{"compound": "cubic gallium monophosphide", "system": "Zn–vacancy complex (Zn_Ga–V_P), charge +2, atom: P with 1 Zn at 2.29 Å and 3 Ga at 2.34 to 2.37 Å, 2.3 Å from the defect", "method": "r2SCAN", "ground-state Bader charge of P [e]": -0.81, "defect-induced change in the Bader charge on phosphorus [e]": -0.01}
{"compound": "wurtzite gallium mononitride", "space_group": "P6₃mc", "system": "P–Li complex (P_N–Liᵢ), charge +1, atom: P with 4 Ga at 2.21 to 2.23 Å and 1 Li at 2.54 Å, part of the defect", "method": "r2SCAN", "ground-state Bader charge of P [e]": -1.09}
{"compound": "P atom inserted into amorphous W₆₄B₂₀N₁₆", "system": "optimized from starting points in the largest free-volume pockets, avg. over sites", "method": "r2SCAN", "remark": "a learned potential made the glass", "electrons lost by P at its resting site (Bader analysis) [e]": -0.92, "V_Bader(P) at the energy minimum [Å³]": 14.7, "magnetic moment of P at rest [Bohr magnetons]": 0, "distance from P to its nearest neighbor at rest [Å]": 2.14}
{"compound": "WSi₂ (tungsten silicide)", "space_group": "I4/mmm", "system": "P bound to the Si vacancy, P with 5 W and 9 Si neighbors", "method": "r2SCAN", "QTAIM atomic charge q(P) [e]": -0.76, "phosphorus atomic volume V from Bader partitioning [Å³]": 14.4}
{"compound": "Si (elemental silicon)", "space_group": "Fd3̄m", "system": "decohesion at a (111) layer of phosphorus atoms substituting for silicon, phosphorus sheet concentration 7.8/nm², equivalent to 1 in each primitive planar cell, neutral supercell, to be split at an interlayer distance of 2.36 Å, P in the still intact crystal", "method": "r2SCAN", "QTAIM atomic charge q(P) [e]": -1.50, "minimum P-Si distance [Å]": 2.269}
{"compound": "zinc-blende InP", "space_group": "F-43m", "system": "Sn on In's site next to a vacancy of In, charge -2, atom: P with 3 In at 2.52 to 2.53 Å, 2.2 Å from the defect", "method": "r2SCAN", "ground-state Bader charge of P [e]": -0.67, "defect-induced change in the Bader charge on phosphorus [e]": 0.15}